compound & space group & functional & result & measured \\
\hline
IrNiSi₂ & Pmn2₁, #31 & MACE-MPA-0 (machine-learned potential) & shear modulus (Hill average) 86.69 GPa; Young's modulus (Hill average) 225.9 GPa; Poisson's ratio (Hill average) 0.303; longitudinal speed of sound in a polycrystal 5.688 km/s; transverse speed of sound in a polycrystal 3.024 km/s; elastic Debye temperature 423.0 K & - \\
InLiO & C2/m & SevenNet-0 (machine-learned potential) & shear modulus (Hill average) 14.02 GPa; Young's modulus (Hill average) 38.60 GPa; Poisson's ratio (Hill average) 0.377; longitudinal speed of sound in a polycrystal 3.953 km/s; transverse speed of sound in a polycrystal 1.759 km/s; elastic Debye temperature 230.6 K & - \\
SrSnMoO₆ & P312, #149 & SevenNet-0 (machine-learned potential) & shear modulus (Hill average) 29.29 GPa; Young's modulus (Hill average) 78.20 GPa; elastic constant C11 161.9 GPa; elastic constant C12 93.42 GPa; elastic constant C13 50.99 GPa; elastic constant C33 76.41 GPa & - \\
L10 CoNi & - & MEAM (force field) & shear modulus (Hill average) 96.84 GPa; Young's modulus (Hill average) 251.3 GPa; elastic constant C11 342.4 GPa; elastic constant C12 108.8 GPa; elastic constant C13 168.2 GPa; elastic constant C33 288.8 GPa & CoNi (fcc, Fm-3m): shear modulus 69.6 GPa, Young's modulus 183.4 GPa (tensile test) \\
ordered Si₀.₅Ge₀.₅ & Pmc2₁, #26 & GFN1-xTB (tight binding) & shear modulus (Hill average) 40.18 GPa; Young's modulus (Hill average) 102.8 GPa & - \\
CsRbSCl₆ & P4₂/mmc, #131 & PET-MAD-S 1.6 (machine-learned potential) & shear modulus (Hill average) 7.95 GPa; Young's modulus (Hill average) 19.74 GPa; highest zone-centre vibration of the computed cell 361.1 cm⁻¹; energy relative to the F-43m order -0.736 meV/atom; Poisson's ratio (Hill average) 0.242; longitudinal speed of sound in a polycrystal 2.806 km/s & - \\
Ag2GaAlO4 & P-3m1 & MACE-MPA-0 (machine-learned potential) & shear modulus (Hill average) 61.74 GPa; Young's modulus (Hill average) 162.6 GPa; elastic constant C11 241.5 GPa; elastic constant C12 86.51 GPa; elastic constant C13 67.09 GPa; elastic constant C33 439.3 GPa & - \\
Co₂NiPt₃ & P-3m1, #164 & EAM (force field) & shear modulus (Hill average) 40.24 GPa; Young's modulus (Hill average) 113.9 GPa; elastic constant C11 323.3 GPa; elastic constant C12 190.4 GPa; elastic constant C13 161.2 GPa; elastic constant C33 354.6 GPa & - \\